Relaxed structures from a DFT study of interstitial O near the interface of amorphous ZrO2 on amorphous Al2O3

They can include metastable forms and reference structures, such as a clean host or a free molecule. Learned potentials proposed many of the starting structures, and made any amorphous part.

A periodic cell (Al52O159Zr40, charge +2), relaxed in HSE06:
251
Lattice="11 0 0 0 11 0 0 0 23.5601" pbc="T T T"
Al 7.776 5.696 0.014
O 0.728 4.453 0.176
Zr 0.053 6.504 0.238
Al 3.254 7.069 0.186
Zr 4.612 2.204 0.438
Zr 1.101 9.431 0.388
O 3.766 5.338 0.546
O 7.187 7.26 0.514
O 2.325 0.085 0.597
O 9.573 3.085 0.6
Zr 8.077 1.8 0.839
O 8.809 10.92 0.938
Zr 8.045 8.941 1.041
O 10.096 8.245 1.075
Zr 4.51 9.951 1.149
O 1.699 7.499 1.281
O 4.4 7.704 1.49
O 0.874 1.913 1.644
O 7.389 4.961 1.615
O 6.375 9.858 1.822
O 4.322 1.01 2.006
O 4.973 3.586 2.027
Zr 5.313 5.724 1.961
O 10.203 5.783 2.115
Zr 0.03 3.76 2.213
O 0.746 9.794 2.382
O 6.967 1.485 2.566
Zr 2.071 0.56 2.757
O 3.318 9.808 2.765
Zr 10.575 8.121 3.093
O 8.499 9.007 3.107
O 1.604 4.303 3.15
Zr 2.946 7.88 3.332
Zr 8.296 5.307 3.392
O 3.893 6.077 3.415
O 6.634 6.655 3.405
Zr 5.185 2.304 3.591
O 9.498 3.587 3.606
Zr 7.34 10.72 3.668
O 1.168 7.148 3.946
O 9.073 0.734 4.14
O 3.293 1.543 4.119
O 6.948 3.87 4.205
O 9.342 6.948 4.376
O 0.976 0.719 4.463
O 5.967 9.448 4.486
O 4.442 3.816 4.729
Zr 2.715 4.886 4.684
Zr 7.431 7.882 4.892
Zr 8.357 2.479 5.004
O 10.79 8.971 5.008
O 6.516 1.328 5.088
O 3.415 8.29 5.237
Zr 10.373 10.862 5.508
O 8.329 9.766 5.584
O 1.817 3.338 5.697
O 7.509 5.938 5.715
Zr 2.338 1.354 5.97
Zr 5.855 4.676 6.012
Zr 10.919 7.126 6.044
O 1.607 5.886 6.142
Zr 4.757 9.39 6.206
O 4.152 0.361 6.293
O 9.982 1.911 6.285
O 10.211 5.17 6.309
O 4.152 5.808 6.466
O 7.717 3.449 6.684
O 6.522 8.276 6.68
O 1.267 10.848 6.769
O 4.887 3.208 7.224
Zr 0.734 4.107 7.239
O 1.1 8.066 7.429
Zr 5.71 1.366 7.516
Zr 8.505 5.236 7.531
O 9.885 10.435 7.542
Zr 2.876 6.873 7.643
O 9.365 7.309 7.63
Zr 7.8 9.695 7.572
O 7.742 0.799 7.712
O 1.547 2.292 7.935
O 5.81 10.304 7.942
O 6.435 5.241 7.987
O 3.776 8.687 8.001
Zr 9.518 1.61 8.273
O 9.997 3.722 8.417
Zr 0.701 9.856 8.425
O 1.573 5.434 8.529
O 3.982 0.96 8.855
Zr 5.107 4.2 9.055
O 6.145 2.392 9.27
O 10.932 0.687 9.516
O 4.104 6.034 9.457
O 8.369 9.277 9.482
O 8.601 5.58 9.557
Zr 4.311 10.02 9.561
Zr 2.287 1.762 9.752
O 3.211 3.625 9.786
O 2.172 10.403 9.785
Zr 9.443 7.452 9.893
O 0.043 8.708 10.025
O 8.946 2.207 10.146
O 5.784 8.508 10.198
O 2.277 7.39 10.276
Zr 2.149 5.345 10.477
O 0.78 3.792 10.633
Zr 9.595 4.085 10.635
O 5.839 10.959 10.677
O 5.609 4.037 11.101
O 10.589 6.114 11.099
Zr 4.49 7.264 11.08
Zr 5.659 1.884 11.164
Zr 7.293 9.633 11.189
O 3.74 1.564 11.416
O 3.655 9.106 11.434
Zr 10.194 0.87 11.46
Zr 1.557 8.968 11.502
O 8.435 7.865 11.583
O 1.309 1.473 11.693
O 8.237 0.351 11.944
O 8.25 4.496 12.194
O 3.245 5.972 12.22
O 6.163 6.566 12.239
O 10.194 2.734 12.292
Al 0.888 3.202 12.325
Al 6.515 4.834 12.325
O 10.988 10.149 12.293
Al 2.747 1.257 12.865
Al 10.75 6.349 12.851
O 6.51 2.119 12.983
O 1.121 7.523 12.993
Al 7.556 7.375 13.105
O 0.68 4.851 13.172
O 6.976 9.124 13.168
O 2.149 10.52 13.43
Al 8.135 1.326 13.547
O 2.254 2.971 13.453
O 9.098 6.383 13.724
O 4.265 0.712 13.818
Al 2.7 6.716 13.766
O 9.819 0.725 13.904
O 6.603 4.612 14.095
Al 8.4 4.564 14.146
Al 0.356 10.697 14.053
O 3.576 8.252 14.165
Al 5.668 1.531 14.437
O 8.665 2.833 14.48
Al 3.611 10.094 14.455
O 7.046 0.444 14.749
Al 1.522 4.245 14.713
O 4.386 5.867 14.709
O 6.776 7.403 14.929
Al 6.878 9.66 14.86
O 0.912 1.288 14.957
Al 10.261 2.154 15.048
O 1.922 5.995 15.227
Al 4.908 7.533 15.173
Al 5.362 4.573 15.344
O 10.859 3.88 15.46
O 5.184 9.536 15.496
O 10.896 9.688 15.452
O 5.274 2.744 15.679
O 8.275 9.206 15.866
O 3.175 0.002 15.992
Al 2.299 1.593 15.975
O 2.463 3.428 15.981
O 8.456 5.24 15.973
Al 8.246 7.325 16.066
O 10.034 7.071 16.449
O 9.771 1.272 16.525
Al 10.283 5.202 16.596
Al 9.389 10.462 16.553
Al 0.088 8.471 16.727
O 4.234 7.34 16.843
Al 2.475 6.378 16.942
O 5.843 4.867 17.08
Al 4.386 10.361 17.198
Al 5.615 2.38 17.458
Al 7.618 4.756 17.495
O 0.866 5.331 17.501
O 1.633 7.928 17.457
O 7.338 7.142 17.633
O 5.483 0.666 17.659
O 2.216 1.886 17.688
O 7.369 2.902 17.651
Al 2.034 3.754 17.747
Al 8.684 1.747 17.784
O 8.135 0.091 17.871
O 10.333 9.664 17.856
Al 5.575 7.579 17.989
O 9.611 4.458 18.148
O 3.209 5.148 18.06
O 5.468 9.299 18.207
O 2.891 10.227 18.446
O 4.539 3.083 18.701
Al 4.888 4.901 18.662
Al 6.802 10.362 18.763
Al 2.157 0.735 18.919
Al 2.109 8.743 18.977
O 1.034 3.55 19.239
O 7.591 5.213 19.237
Al 0.074 5.141 19.255
O 5.24 6.543 19.333
O 9.346 2.133 19.41
Al 8.051 7.048 19.395
O 0.543 0.77 19.537
Al 10.506 10.333 19.495
O 7.71 8.944 19.551
O 9.796 6.818 19.675
Al 8.692 3.924 19.772
O 0.64 9.052 19.932
Al 0.102 2.423 20.244
O 1.143 6.248 20.179
O 3.026 7.971 20.235
O 6.699 0.411 20.273
O 2.882 1.631 20.301
Al 4.003 3.151 20.506
O 5.31 4.444 20.509
Al 8.23 1.274 20.704
Al 0.044 7.56 20.675
O 9.405 10.844 20.734
O 7.632 2.993 20.824
O 10.161 4.141 20.781
Al 2.721 6.242 21.014
O 3.776 10.712 21.032
Al 5.785 6.085 21.13
O 7.255 7.071 21.051
O 2.782 0.656 21.324
O 2.943 4.413 21.292
Al 7.274 8.803 21.261
Al 4.012 8.684 21.53
Al 5.427 0.296 21.557
O 5.008 2.188 21.635
O 5.633 9.388 21.552
Al 6.332 3.474 21.842
O 4.353 6.888 21.923
O 0.327 2.364 22.063
O 0.115 8.001 22.377
O 8.374 1.214 22.451
O 6.527 5.102 22.504
O 8.312 9.326 22.554
Al 9.378 10.765 22.611
Al 10.32 3.819 22.659
O 1.982 6.271 22.668
O 9.437 5.469 22.971
O 0.098 10.93 23.041
Al 2.486 4.475 23.088
O 3.166 8.86 23.121
O 5.21 0.304 23.312
Al 1.233 1.46 23.447
O 2.74 2.703 23.397
O 6.525 2.751 23.51

A periodic cell (Al52O159Zr40, charge +1, net moment 1 μB), relaxed in HSE06:
251
Lattice="11 0 0 0 11 0 0 0 23.5601" pbc="T T T"
O 0.707 4.478 0.19
Zr 0.013 6.516 0.213
Al 3.202 7.083 0.278
Zr 4.625 2.199 0.43
Zr 1.079 9.444 0.393
O 9.574 3.049 0.538
O 7.135 7.254 0.501
O 2.317 0.095 0.6
O 3.726 5.372 0.624
Zr 8.094 1.755 0.812
O 8.821 10.879 0.957
O 10.077 8.238 1.079
Zr 8.032 8.924 1.055
Zr 4.485 9.958 1.153
O 1.648 7.516 1.334
O 7.388 4.975 1.605
O 4.381 7.718 1.554
O 0.871 1.923 1.677
O 6.363 9.877 1.794
O 4.35 1.003 2.001
O 4.981 3.591 2.026
Zr 5.324 5.733 1.968
O 10.181 5.791 2.115
Zr 0.018 3.777 2.191
O 0.716 9.819 2.38
O 6.989 1.488 2.555
Zr 2.064 0.564 2.777
O 3.296 9.816 2.781
Zr 10.6 8.109 3.085
O 8.486 8.998 3.114
O 1.584 4.314 3.15
Zr 8.301 5.317 3.38
O 3.909 6.077 3.449
O 6.644 6.669 3.4
Zr 2.968 7.884 3.372
Zr 5.198 2.311 3.584
O 9.493 3.59 3.587
Zr 7.35 10.728 3.658
O 1.183 7.149 3.971
O 9.085 0.73 4.135
O 3.303 1.539 4.12
O 6.946 3.873 4.194
O 9.356 6.952 4.372
O 0.982 0.72 4.476
O 5.974 9.457 4.486
O 4.443 3.809 4.73
Zr 2.713 4.878 4.679
Zr 7.448 7.893 4.892
Zr 8.365 2.48 4.993
O 10.801 8.973 4.999
O 6.532 1.328 5.07
O 3.429 8.292 5.272
Zr 10.377 10.859 5.514
O 8.342 9.773 5.589
O 1.82 3.336 5.699
O 7.52 5.944 5.7
Zr 2.347 1.356 5.984
Zr 5.867 4.676 6.002
Zr 10.935 7.134 6.046
O 1.626 5.885 6.145
Zr 4.779 9.405 6.223
O 4.159 0.373 6.313
O 9.982 1.907 6.276
O 10.231 5.176 6.306
O 4.168 5.805 6.477
O 7.73 3.46 6.667
O 6.535 8.285 6.682
O 1.274 10.85 6.776
O 4.905 3.215 7.218
Zr 0.753 4.116 7.249
O 1.113 8.072 7.43
Zr 5.72 1.378 7.545
Zr 8.52 5.248 7.52
O 9.897 10.438 7.55
Zr 2.895 6.883 7.641
O 9.375 7.321 7.613
Zr 7.815 9.701 7.579
O 7.753 0.805 7.717
O 1.559 2.294 7.939
O 5.822 10.311 7.95
O 6.454 5.255 7.973
O 3.783 8.702 8.006
Zr 9.54 1.608 8.272
O 10.014 3.724 8.408
Zr 0.719 9.861 8.446
O 1.583 5.451 8.532
O 4.008 0.988 8.891
Zr 5.114 4.228 9.043
O 6.168 2.422 9.267
O 4.11 6.057 9.448
O 10.951 0.692 9.52
O 8.623 5.593 9.54
O 8.375 9.275 9.484
Zr 4.312 10.033 9.576
Zr 2.273 1.78 9.782
O 3.231 3.634 9.768
O 2.185 10.427 9.786
Zr 9.456 7.455 9.908
O 0.058 8.705 10.032
O 8.959 2.204 10.13
O 5.779 8.523 10.196
O 2.291 7.401 10.307
Zr 2.161 5.349 10.484
O 0.824 3.767 10.631
Zr 9.611 4.085 10.626
O 5.834 10.974 10.691
Zr 5.622 1.906 11.148
O 5.603 4.061 11.081
O 10.618 6.097 11.095
Zr 4.484 7.282 11.092
Zr 7.292 9.639 11.192
O 3.711 1.588 11.445
O 3.66 9.129 11.443
Zr 10.186 0.878 11.472
O 8.451 7.872 11.588
Zr 1.556 8.964 11.553
O 1.294 1.469 11.718
O 8.221 0.366 11.927
O 8.256 4.494 12.138
O 3.264 5.938 12.208
O 6.177 6.586 12.207
O 10.192 2.76 12.263
Al 0.892 3.209 12.347
Al 6.534 4.855 12.286
O 10.959 10.134 12.29
Al 2.727 1.249 12.902
Al 10.779 6.32 12.859
O 6.475 2.135 12.954
O 1.14 7.498 13
Al 7.56 7.376 13.116
O 0.699 4.83 13.191
O 6.979 9.129 13.159
O 2.119 10.499 13.4
Al 8.113 1.359 13.522
O 2.231 2.942 13.501
O 9.117 6.353 13.69
O 4.231 0.697 13.844
O 9.817 0.765 13.843
Al 2.758 6.643 13.794
O 6.632 4.663 14.05
Al 8.419 4.592 14.138
O 3.568 8.231 14.132
Al 0.322 10.697 14.055
Al 5.628 1.555 14.42
O 8.654 2.856 14.443
Al 3.583 10.053 14.436
O 7.028 0.482 14.714
O 4.394 5.909 14.669
Al 1.524 4.164 14.793
Al 6.865 9.707 14.838
O 6.784 7.373 14.908
O 0.865 1.253 15.003
Al 10.229 2.163 15.062
O 1.945 5.912 15.233
Al 4.914 7.577 15.181
Al 5.404 4.65 15.302
O 5.186 9.531 15.44
O 10.84 9.696 15.443
O 10.837 3.881 15.469
O 5.231 2.85 15.563
O 8.245 9.21 15.826
O 8.441 5.248 15.968
O 3.054 10.832 15.963
Al 2.218 1.427 16.094
O 2.427 3.283 16.079
Al 8.214 7.349 16.08
O 9.984 7.131 16.407
O 9.654 1.255 16.474
Al 9.35 10.451 16.54
Al 10.257 5.235 16.599
Al 0.061 8.505 16.744
O 4.296 7.406 16.844
Al 2.291 6.343 16.973
O 5.846 4.908 17.059
Al 4.33 10.348 17.187
Al 5.5 2.449 17.329
O 1.637 7.99 17.415
O 5.274 0.777 17.452
O 7.25 2.885 17.526
Al 7.635 4.696 17.494
O 0.737 5.571 17.516
Al 8.515 1.69 17.712
O 7.347 7.172 17.663
O 8.02 0.016 17.765
O 2.382 1.667 17.795
Al 2.486 3.497 17.881
O 10.324 9.73 17.867
O 3.192 5.225 18.028
Al 5.6 7.635 17.993
O 9.606 4.424 18.11
O 5.519 9.368 18.205
O 2.938 10.167 18.46
O 4.352 3.178 18.563
Al 4.873 4.982 18.619
Al 6.912 10.246 18.843
Al 2.13 8.717 18.973
O 1.167 3.63 19.099
Al 2.445 0.708 19.227
Al 0.144 5.124 19.191
O 7.624 5.133 19.241
O 9.139 2.075 19.283
O 5.285 6.578 19.342
Al 8.04 6.965 19.42
Al 10.618 10.412 19.5
O 0.704 0.772 19.637
O 7.72 8.871 19.638
Al 8.828 3.849 19.75
O 9.772 6.821 19.688
O 0.653 9.033 19.909
O 6.767 0.434 20.216
O 1.131 6.252 20.21
O 3.047 7.917 20.242
O 2.624 2.031 20.437
Al 0.847 2.448 20.39
O 5.315 4.403 20.427
O 4.038 0.094 20.456
Al 3.934 3.182 20.566
Al 8.309 1.292 20.683
O 10.311 4.135 20.734
Al 0.018 7.566 20.653
O 9.463 10.844 20.732
O 7.841 3.061 21.02
Al 5.752 6.036 21.123
Al 2.686 6.267 21.06
O 7.248 6.984 21.103
O 3.183 10.313 21.054
Al 7.254 8.708 21.327
O 2.971 4.493 21.385
Al 5.56 0.328 21.534
O 5.069 2.2 21.592
Al 4.029 8.608 21.578
O 5.628 9.399 21.56
Al 6.384 3.45 21.834
O 4.365 6.862 21.954
O 0.415 2.397 22.145
O 8.211 1.043 22.447
O 0.097 8.022 22.37
O 6.429 5.065 22.539
Al 10.315 3.82 22.592
O 8.333 9.255 22.568
Al 9.373 10.707 22.577
O 1.96 6.312 22.723
O 9.405 5.465 22.952
O 0.079 10.942 23.061
O 5.08 0.281 23.234
Al 2.479 4.507 23.152
O 3.17 8.829 23.18
Al 1.237 1.48 23.5
O 2.763 2.733 23.451
O 6.531 2.715 23.521
Al 7.731 5.692 23.538

A periodic cell (Al52O159Zr40, charge +1, net moment 1 μB), relaxed in HSE06:
251
Lattice="11 0 0 0 11 0 0 0 23.5601" pbc="T T T"
O 0.724 4.477 0.195
Zr 0.029 6.516 0.213
Al 3.237 7.094 0.23
Zr 1.108 9.444 0.383
Zr 4.63 2.199 0.454
O 7.18 7.257 0.47
O 2.343 0.093 0.616
O 9.584 3.051 0.566
O 3.748 5.375 0.599
Zr 8.088 1.765 0.813
O 8.81 10.89 0.965
O 10.104 8.237 1.084
Zr 8.054 8.925 1.058
Zr 4.511 9.95 1.156
O 1.683 7.522 1.306
O 4.401 7.721 1.523
O 7.396 4.974 1.588
O 0.898 1.921 1.678
O 6.38 9.856 1.818
O 4.341 1.011 2.027
O 4.989 3.595 2.031
Zr 5.329 5.725 1.958
O 10.187 5.78 2.105
Zr 0.034 3.769 2.198
O 0.746 9.812 2.383
O 6.98 1.488 2.554
Zr 2.087 0.561 2.782
O 3.325 9.813 2.785
Zr 10.61 8.125 3.092
O 8.51 9.004 3.117
O 1.599 4.318 3.155
Zr 8.315 5.319 3.361
O 3.919 6.081 3.435
O 6.662 6.673 3.386
Zr 2.973 7.883 3.351
Zr 5.202 2.31 3.597
O 9.505 3.593 3.593
Zr 7.357 10.729 3.656
O 1.191 7.149 3.955
O 9.088 0.738 4.138
O 3.309 1.546 4.139
O 6.958 3.881 4.191
O 9.365 6.952 4.371
O 0.989 0.722 4.479
O 5.985 9.462 4.489
O 4.452 3.821 4.728
Zr 2.721 4.89 4.684
Zr 7.455 7.893 4.889
Zr 8.371 2.489 4.994
O 10.811 8.978 5.007
O 6.533 1.336 5.074
O 3.436 8.292 5.257
Zr 10.382 10.865 5.515
O 8.351 9.773 5.588
O 1.83 3.344 5.703
O 7.518 5.954 5.707
Zr 2.349 1.36 5.99
Zr 5.872 4.682 6.001
Zr 10.932 7.136 6.05
O 1.622 5.892 6.145
Zr 4.778 9.402 6.218
O 4.159 0.37 6.318
O 9.99 1.916 6.279
O 10.228 5.177 6.308
O 4.166 5.808 6.475
O 7.73 3.467 6.667
O 6.538 8.288 6.68
O 1.275 10.853 6.781
O 4.904 3.215 7.213
Zr 0.75 4.117 7.246
O 1.113 8.074 7.434
Zr 5.721 1.378 7.541
Zr 8.519 5.253 7.521
Zr 2.892 6.884 7.643
O 9.378 7.324 7.614
Zr 7.814 9.704 7.576
O 9.896 10.443 7.551
O 7.753 0.809 7.711
O 1.555 2.297 7.943
O 6.451 5.256 7.975
O 3.783 8.701 8.004
O 5.823 10.313 7.951
Zr 9.539 1.611 8.272
O 10.011 3.728 8.412
Zr 0.716 9.862 8.446
O 1.581 5.449 8.532
O 4.006 0.991 8.897
Zr 5.109 4.227 9.037
O 6.166 2.422 9.263
O 4.105 6.056 9.445
O 10.95 0.695 9.522
O 8.618 5.597 9.541
O 8.371 9.276 9.483
Zr 4.309 10.035 9.573
Zr 2.267 1.778 9.785
O 3.228 3.631 9.774
O 2.182 10.427 9.787
Zr 9.452 7.458 9.91
O 0.055 8.706 10.034
O 8.955 2.204 10.129
O 5.775 8.525 10.194
O 2.288 7.401 10.304
Zr 2.159 5.348 10.482
O 0.82 3.77 10.635
Zr 9.608 4.086 10.622
O 5.828 10.975 10.693
Zr 5.612 1.908 11.142
O 5.599 4.063 11.076
O 10.612 6.098 11.095
Zr 4.479 7.284 11.087
Zr 7.287 9.641 11.19
O 3.655 9.128 11.442
Zr 10.179 0.88 11.471
O 3.705 1.582 11.456
O 8.447 7.876 11.591
Zr 1.552 8.965 11.551
O 1.286 1.47 11.722
O 8.213 0.367 11.925
O 8.251 4.497 12.135
O 3.258 5.941 12.207
O 6.171 6.589 12.201
O 10.183 2.763 12.261
Al 0.883 3.211 12.349
Al 6.531 4.859 12.278
O 10.953 10.135 12.289
Al 2.716 1.25 12.909
Al 10.771 6.322 12.858
O 6.46 2.132 12.951
O 1.133 7.5 12.998
Al 7.551 7.378 13.116
O 0.687 4.831 13.197
O 6.968 9.13 13.158
O 2.109 10.501 13.408
Al 8.102 1.361 13.518
O 2.22 2.944 13.503
O 9.11 6.354 13.691
O 9.806 0.766 13.841
Al 2.75 6.649 13.791
O 4.205 0.707 13.877
O 6.628 4.671 14.042
Al 8.414 4.594 14.128
O 3.55 8.237 14.139
Al 0.31 10.696 14.053
Al 5.616 1.561 14.424
O 8.647 2.859 14.439
Al 3.566 10.054 14.456
O 7.018 0.488 14.714
O 4.387 5.922 14.664
Al 1.52 4.165 14.795
Al 6.85 9.715 14.833
O 6.774 7.367 14.907
O 0.851 1.252 15.005
Al 10.217 2.16 15.065
O 1.942 5.916 15.232
Al 4.904 7.588 15.18
Al 5.397 4.663 15.289
O 5.177 9.529 15.438
O 10.827 9.694 15.44
O 5.22 2.872 15.546
O 10.836 3.875 15.478
O 8.229 9.21 15.816
O 8.439 5.245 15.969
O 3.024 10.809 15.991
Al 2.207 1.423 16.09
O 2.435 3.28 16.072
Al 8.203 7.352 16.076
O 9.972 7.134 16.408
O 9.617 1.244 16.468
Al 9.329 10.444 16.533
Al 10.253 5.235 16.596
Al 0.053 8.506 16.741
O 4.283 7.41 16.848
Al 2.301 6.365 16.966
O 5.832 4.912 17.055
Al 4.313 10.372 17.22
Al 5.48 2.471 17.308
O 5.255 0.802 17.405
O 1.638 8.018 17.422
O 7.232 2.889 17.499
Al 7.618 4.691 17.479
O 0.738 5.597 17.5
Al 8.47 1.671 17.7
O 7.337 7.179 17.661
O 2.32 1.666 17.791
O 7.993 10.996 17.783
Al 2.482 3.499 17.87
O 10.299 9.723 17.86
O 3.188 5.235 18.017
Al 5.591 7.643 17.995
O 9.629 4.422 18.12
O 5.506 9.376 18.221
O 2.955 10.209 18.53
O 4.331 3.183 18.557
Al 4.862 4.99 18.613
Al 6.906 10.223 18.885
Al 2.122 8.745 18.983
O 1.193 3.667 19.105
Al 2.272 0.693 19.219
O 7.627 5.128 19.219
Al 0.144 5.157 19.167
O 9.068 2.062 19.273
O 5.278 6.582 19.345
Al 8.048 6.952 19.411
Al 10.548 10.428 19.486
O 0.547 0.864 19.587
Al 8.815 3.83 19.738
O 9.787 6.799 19.686
O 7.735 8.848 19.651
O 0.631 9.076 19.903
O 6.683 0.412 20.248
O 1.139 6.272 20.196
O 3.028 7.967 20.263
O 2.603 2.031 20.377
Al 0.738 2.52 20.387
O 5.313 4.398 20.422
Al 3.931 3.183 20.545
Al 0.026 7.584 20.649
Al 8.243 1.287 20.687
O 10.329 4.041 20.727
O 9.399 10.831 20.724
O 7.795 3.063 20.997
O 3.832 10.518 21.019
Al 5.757 6.036 21.126
Al 2.695 6.289 21.052
O 7.278 6.95 21.1
O 2.566 10.988 21.079
O 2.967 4.493 21.363
Al 7.319 8.674 21.36
Al 4.075 8.657 21.541
Al 5.441 0.274 21.56
O 5.015 2.162 21.573
O 5.719 9.348 21.638
Al 6.347 3.437 21.826
O 4.365 6.877 21.935
O 0.44 2.392 22.165
O 0.113 8.017 22.365
O 8.274 1.09 22.453
O 6.418 5.059 22.536
Al 10.33 3.801 22.624
O 8.408 9.24 22.581
Al 9.39 10.726 22.578
O 1.97 6.308 22.711
O 9.424 5.445 22.932
Al 2.491 4.507 23.14
O 3.191 8.858 23.138
O 0.092 10.94 23.067
O 5.171 0.301 23.306
O 2.779 2.733 23.442
Al 1.272 1.468 23.498
O 6.522 2.718 23.502
Al 7.743 5.683 23.515
